Q: What does DFT-HSE06 give for WMoY₂As₆ (space group Pm, no. 6) (remark: doubtful: it includes the strain energy of another functional's geometry)?
A: The excess enthalpy over a mechanical mixture of P21/m YWAs₃ and P21/m YMoAs₃ is 1.297 meV atom⁻¹.